HSE06 on r2SCAN geometries run on amorphous In-Zn oxide (In:Zn = 1:1), O atom (bonded to 3 In and 1 Zn; 2.49 Å from the defect) at an O vacancy holding one H (charge -1; as H on metal; the missing O was bonded to 4 In; nearest metals In at 1.9 Å, In at 2.1 Å, In at 2.3 Å, In at 2.6 Å and Zn at 3.1 Å) (remark: such values missed their lab check; a learned potential made the glass; it may ionize in a larger cell; metals trap two of the electrons, and in HSE06 such forms are almost never as stable as charge +1) finished: quadrupole coupling C_Q of ¹⁷O = 2.72 MHz
one-shot HSE06 on r2SCAN+rVV10 orbitals and geometries run on a free-standing (001) film of 8 cation layers cut from polar orthorhombic (Pca21) Hf0.5Zr0.5O2, polar axis c, Hf and Zr in alternate planes, with 2 × (O replaced by 2 F) on each face per 26 Å² cell, faces named by its polarization as cut (remark: not checked against measurements) finished: energy of the crystal that it was cut from relative to the bulk monoclinic (P21/c) phase = 66.7 meV per cation